Calculated properties

compound	space group	theory	remark	result
monoclinic Ti47AuIn16	Cm	r2SCAN meta-GGA	-	volume 18.3 Å³ per atom
Li2NiO2	P-3m1	r²SCAN+U (on a learned potential's structures, which DFT didn't relax again where its forces were small, with any size correction from that potential's own relaxations)	here with no correction for the supercell's size	migration barrier for O by vacancies along the easiest path 1.73 eV